| Formula | Symmetry | Case | Theory | Remark | Result |
|---|---|---|---|---|---|
| intermetallic NbAl₆ | #12 | ε_[001] = -0.8%, uniaxial | r2SCAN+SOC | - | average DOS within approximately ±0.2 eV of the Fermi level 0.461 states/eV per atom |
| GaAl₂PAs₂ | #44 | -3% (100) biaxial strain | DFT-PBEsol | - | lattice constant a 4.044 angstrom; b 11.53 angstrom; c-axis lattice parameter 5.432 angstrom; theoretical density 3.994 g/cm3; average nearest-neighbor distance 2.360 angstrom; d_min(As–first shell) 2.406 angstrom |
| intermetallic YAg₅ | #12 | - | DFT-r2SCAN | - | formation energy per atom -0.1 eV per atom |
| Mg₃MnO₄ (magnesium manganese oxide) | #47 | - | PBEsol+DMFT | - | calculated band gap 4.0 eV |
| intermetallic Sc₂IrNi₂Pt | #1 | - | DFT-HSE06 | doubtful: it includes the strain energy of another functional's geometry | formation energy per atom -0.8 eV per atom |
| MnCN₂ | #194 | - | DFT-PBEsol | not the ground state | formation energy per atom 0.0 eV per atom |
| CrW₃C₂N₂ | #156 | - | WC | - | average DOS within approximately ±0.2 eV of the Fermi level 0.344 states/eV per atom |
| Ba4TiRuO8 | Cmmm | - | DFT-r2SCAN | - | largest single-site spin moment (m_max) 1.415 μ_B |
| intermetallic Hf₃Ru | #223 | in the unit cell of Nb₃Ru | DFT-HSE06 | - | calculated band gap 0.0 eV |
| Ga7AlAs2Sb6 | Pm | +0.8% biaxial strain in the (001) plane | PET-OMAD-S+D3(BJ) (machine-learned potential) | - | energy difference ΔE with respect to the unstrained lattice 0.803 meV per atom; mean in-plane normal stress in the tension-positive convention 0.608 GPa |
| intermetallic Nb₅Ni | #65 | ε_[001] = -2%, uniaxial | DFT-PBEsol | - | calculated band gap 0.0 eV |
| LaYCu₂O₄ (lanthanum yttrium copper oxide) | #164 | - | DFT-HSE06 | - | elastic tensor component C33 243.2 GPa; elastic tensor component C44 13.48 GPa; Poisson's ratio from the Hill-averaged bulk and shear moduli 0.374; polycrystalline longitudinal elastic wave velocity v_l 5.528 km s⁻¹; shear sound speed (polycrystalline) 2.481 km s⁻¹; elastic Debye temperature θ_D 325.8 K |
| SnV₂S₅Te | #156 | +0.5% (0001) biaxial strain | DFT (LDA) | - | average DOS within approximately ±0.2 eV of the Fermi level 0.642 states/eV per atom; spin polarization near E_F -31.50 %; largest single-site spin moment (m_max) 0.501 μ_B |
| intermetallic NbRuCo | #194 | - | DFT-HSE06 | - | compression modulus 279 GPa |
| InCoS₂ (indium cobalt sulfide) | #166 | - | DFT (LDA) | - | elastic tensor component C13 43.40 GPa; elastic tensor component C33 126.7 GPa; elastic tensor component C44 16.60 GPa; Poisson's ratio from the Hill-averaged bulk and shear moduli 0.353; polycrystalline longitudinal elastic wave velocity v_l 4.513 km s⁻¹; shear sound speed (polycrystalline) 2.149 km s⁻¹ |
| W3Se4STe | Cm | - | rev-vdW-DF2 | - | V/N 21 A^3/atom |